Calculations on a neutral O interstitial in AgInFe4O8 [I-4m2] (28-atom cell) with WC (remark: doubtful) yield a total spin moment per cell of 0.480 Bohr magnetons and a maximum local spin moment of 3.761 Bohr magnetons.